According to PET-OMAD-S+D3(BJ) (machine-learned potential), BeCu$_2$GeS$_4$ [#82] has an E$_f$ of -0.62 eV atom⁻¹.
According to HSE06, the Ti-Cd-Au compound Ti$_4$CdAu [#59] (remark: doubtful: it relaxed to a cell whose proportions differ from the given one's by over 8%) has an average DOS within approximately ±0.4 eV of the Fermi level of 0.579 states/eV per atom.
According to PBEsol, chalcopyrite-type ZnSnP$_2$ has a median of the optical transition energies of 3.739 eV.
According to r²SCAN, the Os-Ni-Cu compound OsNi$_6$Cu [#123] has a calculated bandgap of 0.00 eV.
At the HSE06 level, zinc phosphide (ZnP$_2$) [#33] (at 5 GPa) shows a maximum first-shell bond length around phosphorus of 2.358 Å and a volume change of -5.757 %.
At the HSE06 level, mercury cadmium sulfide (Hg$_3$Cd$_2$S$_5$) [#160] shows a calculated lowest direct band-gap energy E$_{dir}$ of 0.871 eV.
At the SevenNet-0 (machine-learned potential) level, Al$_3$Ga$_3$N$_5$As [#156] (remark: without LO-TO splitting) shows a highest phonon wavenumber at q = 0 (without LO–TO splitting) of 747 1/cm.
At the vdW-DF2 level, SnV$_2$S$_5$Te [#156] (+1% biaxial strain parallel to (0001)) shows a calculated bandgap of 0.00 eV.
At the HSE06 level, Al$_2$AsSb [#39] (at the lattice parameters of Ga$_2$AsSb) shows a calculated lowest direct band-gap energy E$_{dir}$ of 1.660 eV.
At the LDA level, the Cd-Ir-Ni-Ga compound CdIrNiGa [#216] (remark: without LO-TO splitting) shows a highest phonon wavenumber at q = 0 (without LO–TO splitting) of 211 1/cm.
At the OFR2 level, the Y-Al-Zn compound Y$_4$Al$_5$Zn [#38] (+0.5% axial strain in the [100] direction) shows a calculated bandgap of 0.00 eV.
According to GW (G0W0 from HSE06), SnGe$_{11}$Si$_2$ [#160] (at 6 GPa) (remark: doubtful) has a calculated lowest direct band-gap energy E$_{dir}$ of 0.831 eV.
According to MACE-MPA-0 (machine-learned potential), the Y-Pt-Pd-Al compound Y$_2$Pt$_3$PdAl$_2$ [#156] has an elastic stiffness c44 of 50.25 GPa, a polycrystalline Poisson's ratio ν (Hill average) of 0.307, a longitudinal wave velocity of the polycrystalline aggregate of 4.221 km/s, a transverse acoustic velocity v$_T$ in polycrystalline form of 2.226 km/s and a Debye temperature from elastic wave velocities of 276.8 K.
According to LDA, Cr2TaMoC4 [Pmm2] (remark: doubtful: it includes the strain energy of another functional's geometry) has an E$_f$ of -0.13 eV atom⁻¹.
At the optPBE-vdW level, manganese sulfide (MnS$_2$) [#186] (-2.4% biaxial strain parallel to (0001)) shows an average DOS within approximately ±0.2 eV of the Fermi level of 0.405 states/eV per atom, a near-E$_F$ spin polarization of -20.61 %, a largest on-site spin moment of 2.758 μ_B and an average in-plane normal stress (+ tensile, − compressive) of -2.353 GPa. In the lab, unstrained MnS2 (pyrite, Pa-3) shows an ordered moment of 5 μB (for Mn).
According to r²SCAN, the La-Zn-Ag-Ga compound La$_4$ZnAg$_2$Ga [#166] has an average DOS within approximately ±0.2 eV of the Fermi level of 1.060 states/eV per atom.